First-principles data

Compound & Space group & Method & ε_1 at 633 nm & Imaginary part of the relative permittivity at 633 nm \\
\hline
YPd3Ga2 & P63/mmc & DFT-r2SCAN & -3.5 & 7.2 \\
V₅Mo₂Al & I4/mmm & DFT-r2SCAN & -0.74 & 24 \\
Ca₂Co₃Rh₂B₄ & Fmmm & DFT-r2SCAN & -1.5 & 20 \\
Mg4Ir2SnSi & P-6m2 & DFT-r2SCAN & 1.6 & 15 \\
La₂PdAl & P4/mmm & DFT-r2SCAN & -7.0 & 24 \\
Ni₃Zn₂B & C2/m & DFT-r2SCAN & -5.8 & 15 \\
Ca₃Zn₃In₈ & Immm & DFT-r2SCAN & -11 & 29 \\
Ba₃Au₂In₇ & R3̄m & DFT-r2SCAN & -9.9 & 18 \\
Y₄Cu₂AuSb₈ & I4̄2m & DFT-r2SCAN & 3.7 & 15 \\
ScInSn & Cmcm & DFT-r2SCAN & -3.4 & 25 \\
HfCu₄Sn & F4̄3m & DFT-r2SCAN & -18 & 30 \\
W₃Fe & Cmmm & DFT-r2SCAN & 1.3 & 27 \\